Computed values

When 15R-SiC in R3m is calculated with MEAM (force field), the energy difference ΔE with respect to the zincblende phase is 4.97 meV/atom.
We ran WC on wurtzite BP in P6_3mc (remark: doubtful: it includes the strain energy of another functional's geometry) and found that its energy difference ΔE with respect to the zincblende phase is 10.22 meV/atom.